crystal	system	method	remark	result
clean copper (111) surface	ordered monolayer of the phosphonic acid C11H25O3P (R-PO(OH)2 → RPO3H* + ½ H2, R = undecyl), surface density 5.21 molecules per nm², 2 in each cell	r2SCAN+rVV10 on rev-vdW-DF2 geometries	this kind of calculation missed its lab check; such changes were mostly too negative	change in work function on coating -1.12 eV
clean alpha-Al2O3 (0001)	ordered monolayer of the phosphonic acid C12H11O3P (R-PO(OH)2 → RPO3H* + H*, R = biphenyl-4-yl, H* on a surface anion), surface density 2.56 molecules per nm², 1 in each cell	optB88-vdW on rev-vdW-DF2 geometries	this kind of calculation missed its lab check; such changes were mostly too negative; protons moved, so the layer isn't quite the equation's product; includes a rearrangement of the surface	change in work function on coating (the step in the vacuum level, with no band bending) -0.65 eV
(001) face of bare monoclinic HfO2	ordered monolayer of the sulfonic acid C18H38O3S (R-SO3H → RSO3* + H*, R = octadecyl, H* on a surface anion), surface density 2.53 molecules per nm², 2 in each cell	BEEF-vdW on rev-vdW-DF2 geometries	this kind of calculation missed its lab check; such changes were mostly too negative; includes a rearrangement of the surface	change in work function on coating (the step in the vacuum level, with no band bending) -1.21 eV
clean tungsten (110) surface	ordered monolayer of the amine C12H27N (R-NH2 → RNH2*, R = dodecyl), surface density 4.04 molecules per nm², 2 in each cell	r2SCAN+rVV10 on rev-vdW-DF2 geometries	this kind of calculation missed its lab check; such changes were mostly too negative	change in work function on coating -2.86 eV